Simulation summary

With r²SCAN+rVV10, we obtain for an antiparallel bilayer of boron phosphide in Ab Cb stacking (sites lettered from the bottom, anions in capitals) (remark: not checked against measurements) an energy relative to Ab Ba stacking of -41.44 meV per unit cell.